Na6VI8 (space group Fm-3m) | r2SCAN+U+rVV10 | electron occupation of the 3d subshell per vanadium atom 3.7 | VBM-referenced center of mass of the occupied V 3d partial DOS -0.50 eV | electron occupation of the 5p subshell per iodine atom 5.6 | VBM-referenced center of mass of the occupied I 5p partial DOS -1.78 eV
Sr2RhCu3Ge4 (space group P-4m2) | r2SCAN | electron occupation of the 4d subshell per rhodium atom 8.5 | centroid of the occupied Rh 4d PDOS (EF = 0) -2.66 eV | electron occupation of the 3d subshell per copper atom 9.7 | centroid of the occupied Cu 3d PDOS (EF = 0) -3.43 eV | electron occupation of the 4s subshell per germanium atom 1.6 | centroid of the occupied Ge 4s PDOS (EF = 0) -8.65 eV
MgZr2Au6 (space group C2/m) | r2SCAN | electron occupation of the 4d subshell per zirconium atom 3.2 | centroid of the occupied Zr 4d PDOS (EF = 0) -2.80 eV | electron occupation of the 5d subshell per gold atom 9.6 | centroid of the occupied Au 5d PDOS (EF = 0) -5.00 eV
PbUV2O9 (space group P21/c) | r2SCAN | electron occupation of the 6s subshell per lead atom 1.9 | VBM-referenced center of mass of the occupied Pb 6s partial DOS -4.79 eV | electron occupation of the 6p subshell per lead atom 0.8 | VBM-referenced center of mass of the occupied Pb 6p partial DOS -3.07 eV | electron occupation of the 6d subshell per uranium atom 1.6 | VBM-referenced center of mass of the occupied U 6d partial DOS -3.29 eV
Rb4Ce3ScSe8 (space group R-3m) | r2SCAN+rVV10 | electron occupation of the 4p subshell per rubidium atom 6.0 | VBM-referenced center of mass of the occupied Rb 4p partial DOS -11.82 eV | electron occupation of the 5d subshell per cerium atom 1.7 | electron occupation of the 4f subshell per cerium atom 1.2 | VBM-referenced center of mass of the occupied Ce 4f partial DOS -0.26 eV | electron occupation of the 3d subshell per scandium atom 1.5
Ag5CuBr8 (space group I-4) | r2SCAN+U+rVV10 | electron occupation of the 4d subshell per silver atom 9.8 | centroid of the occupied Ag 4d PDOS (EF = 0) -2.85 eV | electron occupation of the 3d subshell per copper atom 9.6 | centroid of the occupied Cu 3d PDOS (EF = 0) -3.08 eV | electron occupation of the 4p subshell per bromine atom 5.5 | centroid of the occupied Br 4p PDOS (EF = 0) -2.76 eV
Nb4VO12 (space group P1) | r2SCAN+U | electron occupation of the 4d subshell per niobium atom 2.5 | VBM-referenced center of mass of the occupied Nb 4d partial DOS -4.64 eV | electron occupation of the 3d subshell per vanadium atom 2.9 | VBM-referenced center of mass of the occupied V 3d partial DOS -3.38 eV | electron occupation of the 2p subshell per oxygen atom 4.8 | VBM-referenced center of mass of the occupied O 2p partial DOS -3.40 eV
Ca6Al7O16F (space group I-42d) | r2SCAN | electron occupation of the 3p subshell per aluminum atom 0.7 | VBM-referenced center of mass of the occupied Al 3p partial DOS -2.73 eV | electron occupation of the 2p subshell per oxygen atom 5.3 | VBM-referenced center of mass of the occupied O 2p partial DOS -1.69 eV | electron occupation of the 2p subshell per fluorine atom 5.8 | VBM-referenced center of mass of the occupied F 2p partial DOS -1.87 eV
Ni7Rh2Pd (space group P-1) | r2SCAN | electron occupation of the 3d subshell per nickel atom 8.8 | centroid of the occupied Ni 3d PDOS (EF = 0) -2.27 eV | electron occupation of the 4d subshell per rhodium atom 8.3 | centroid of the occupied Rh 4d PDOS (EF = 0) -3.09 eV | electron occupation of the 4d subshell per palladium atom 9.3 | centroid of the occupied Pd 4d PDOS (EF = 0) -3.73 eV
Au8Ga2Si (space group C2/m) | r2SCAN | electron occupation of the 3p subshell per silicon atom 2.8 | centroid of the occupied Si 3p PDOS (EF = 0) -4.67 eV
Cs2AgHgCl6 (space group I4/mmm) | r2SCAN+rVV10 | electron occupation of the 5p subshell per cesium atom 6.0 | VBM-referenced center of mass of the occupied Cs 5p partial DOS -6.94 eV | electron occupation of the 4d subshell per silver atom 9.5 | VBM-referenced center of mass of the occupied Ag 4d partial DOS -3.47 eV | electron occupation of the 5d subshell per mercury atom 9.9 | VBM-referenced center of mass of the occupied Hg 5d partial DOS -6.32 eV
Pd2AlBi (space group P4/mmm) | r2SCAN | electron occupation of the 6p subshell per bismuth atom 3.1 | centroid of the occupied Bi 6p PDOS (EF = 0) -3.68 eV
Rb4GaBr5 (space group I4) | r2SCAN+rVV10 | electron occupation of the 4p subshell per rubidium atom 6.0 | VBM-referenced center of mass of the occupied Rb 4p partial DOS -9.86 eV | electron occupation of the 4s subshell per gallium atom 1.9 | VBM-referenced center of mass of the occupied Ga 4s partial DOS -2.88 eV | electron occupation of the 4p subshell per gallium atom 1.0 | electron occupation of the 4p subshell per bromine atom 5.7
LaCrFeP2 (space group I-4m2) | r2SCAN | electron occupation of the 5d subshell per lanthanum atom 2.2 | electron occupation of the 4f subshell per lanthanum atom 0.2 | centroid of the occupied La 4f PDOS (EF = 0) -2.07 eV | electron occupation of the 3d subshell per chromium atom 5.2 | centroid of the occupied Cr 3d PDOS (EF = 0) -2.49 eV | electron occupation of the 3d subshell per iron atom 6.9
ordered Zr0.5Ti0.5Cu2 (space group P4/mmm) | r2SCAN | electron occupation of the 4d subshell per zirconium atom 3.3 | centroid of the occupied Zr 4d PDOS (EF = 0) -2.40 eV | electron occupation of the 3d subshell per titanium atom 3.0 | centroid of the occupied Ti 3d PDOS (EF = 0) -2.17 eV | electron occupation of the 3d subshell per copper atom 9.7 | centroid of the occupied Cu 3d PDOS (EF = 0) -3.67 eV
RbUO3 (space group Pm-3m) | r2SCAN+U | electron occupation of the 4p subshell per rubidium atom 5.9 | VBM-referenced center of mass of the occupied Rb 4p partial DOS -9.67 eV | electron occupation of the 6d subshell per uranium atom 1.6 | VBM-referenced center of mass of the occupied U 6d partial DOS -3.56 eV | electron occupation of the 5f subshell per uranium atom 2.5 | VBM-referenced center of mass of the occupied U 5f partial DOS -1.42 eV